Calculated properties

| compound | symmetry | method | magnetic moment [μ_B/atom] |
|---|---|---|---|
| Nb2TeSe3I4 | P1 | r2SCAN+D4 | 0.0 |
| ScAlW3O12 | P2_13 | r2SCAN | 0.0 |